Calculated properties

r2SCAN+rVV10 gives MoO2Cl2 adsorbed on bare Si0.5Ge0.5(100), with buckled dimers (p(2×2)) (coverage 0.82 per nm², intact) (remark: one random arrangement of the alloy; at best metastable, as a reacted form is lower in r2SCAN+rVV10) a shortest bond length between an Mo atom of the adsorbate and an Ge atom of the surface of 2.73 angstrom, a shortest bond length between an Cl atom of the adsorbate and an Si atom of the surface of 2.28 angstrom, a shortest bond length between an O atom of the adsorbate and an Si atom of the surface of 1.73 angstrom, a largest Δd(Mo-Cl) on adsorption of 0.308 angstrom and a largest Δd(Mo-O) on adsorption of 0.162 angstrom.